Within HSE, a Mg vacancy (V_Mg) in trigonal Al₂Mg₂Se₅ (P3̄m1) is found to have a (−1/−2) charge transition level above the VBM of 0.77 eV and a (−1/−2) charge transition level below the CBM of 1.36 eV. Within r²SCAN with HSE06 band edges, O-site N (N_O) in monoclinic V₂SnSrO₈ (C2/c) (site 8f at 0.23 0.23 0.21) (remark: further charges may be stable) is found to have a (+3/+2) charge transition level above the VBM of 0.57 eV, a (+3/+2) charge transition level below the CBM of 4.28 eV, a (+2/0) charge transition level above the VBM of 1.98 eV, a (+2/0) charge transition level below the CBM of 2.88 eV, a (0/−1) charge transition level above the VBM of 2.37 eV and a (0/−1) charge transition level below the CBM of 2.48 eV.